Computed values

| crystal | space group | case | method | remark | result |
|---|---|---|---|---|---|
| amorphous Ga-Zn oxide (Ga:Zn = 1:2) | - | Zn atom (bonded to 3 O; to 4 O without the defect; 1.49 Å from the defect) at an O vacancy (charge 0; the missing O was bonded to 4 Zn; nearest metals Zn at 1.5 Å, Zn at 1.5 Å, Zn at 1.8 Å, Ga at 2.9 Å and Zn at 3.0 Å) | r2SCAN | such values missed their lab check; a learned potential made the glass | quadrupole coupling C_Q of ⁶⁷Zn -6.9 MHz; field-gradient asymmetry η 0.79 |
| reaction N2* → 2 N* on Si-terminated C49-TiSi2(021) (axes a < c < b) | - | - | RPBE//rev-vdW-DF2 | - | energy of the transition state relative to the gas-phase reactant 0.58 eV |
| amorphous InGaZnO$_{4}$ quenched at 270 K/ps | - | Zn atom (bonded to 3 O; to 4 O without the defect; 3.58 Å from the defect) at an O vacancy holding one H (charge -1; as H on metal; the missing O was bonded to 2 In and 1 Zn; nearest metals In at 1.9 Å, In at 2.0 Å, In at 2.6 Å, Ga at 3.2 Å and Ga at 3.3 Å) | LAK on r2SCAN geometries | such values missed their lab check; a learned potential made the glass; metals trap two of the electrons, and in HSE06 such forms are almost never as stable as charge +1; includes a lasting rearrangement of the glass | quadrupole coupling C_Q of ⁶⁷Zn 50.6 MHz |
| Hf$_{0.5}$Zr$_{0.5}$O$_{2}$:La (6.25 cat%) in the monoclinic P21/c phase with compensating V_O on 1.56% of sites | - | on a (001) polar-phase template at -2% epitaxial strain, in its own energetically favored orientation, one Hf$_{15}$Zr$_{15}$La$_{2}$O$_{63}$ quasirandom configuration | r2SCAN+rVV10 | - | volume per cation site 34.10 Å³; mean in-plane stress (positive if tensile) -9.0 GPa |
| amorphous In-Zn-O with In:Zn = 1:3 | - | In atom (bonded to 6 O at 2.13 to 2.32 Å), defect-free quenched configuration #3 | LAK on r2SCAN geometries | such values missed their lab check, which had only other elements; a learned potential made the glass | quadrupole coupling C_Q of ¹¹⁵In -165 MHz |
| amorphous phase of Al$_{2}$O$_{3}$ | - | reaction Al-O + HF → Al-F + H-O of one molecule with one Al-O bond, attack on Al bonded to 4 O, cleaving one typical 1.79 Å bond to O that links 3 Al, at 125° and 134° to that bond | PBE0-D3(BJ) on r2SCAN+rVV10 geometries | the same calculation in r2SCAN+rVV10 missed its lab check on reaction energies; a learned potential made the glass; other bonds change too; the search is unsure in glasses with a metal; the molecule falls apart with no barrier; the attacked bond doesn't fully break | reaction energy (from the free gas and the empty glass, negative if favourable) -0.84 eV |
| α-cristobalite SiO$_{2}$(101) surface with 4.9 single silanol groups per nm² | - | C atom (in C10H31N5Ta; bonded to 3 H and N; one of 10 alike) of reacted Ta(NMe2)5 (turned into C10H31N5Ta (with H from the slab, on O)), surface coverage 0.61 nm⁻² | r2SCAN+rVV10 | other products may be lower | shortest bond length C-H 1.09 Å; longest bond length C-H 1.10 Å; bond length C-N 1.46 Å; height above the adsorbate-free surface's top heavy atom 3.1 Å |
| monoclinic hafnium(IV) oxide | P2$_{1}$/c, monoclinic | Cr dopant on a Hf site (Cr$_{\mathrm{Hf}}$), overall spin moment 3 μB when the defect charge is -1, 4 μB when it is -2 | DD-r2SCAN | - | transition level above valence band (-1/-2) 5.04 eV; transition level below conduction band (-1/-2) 1.54 eV |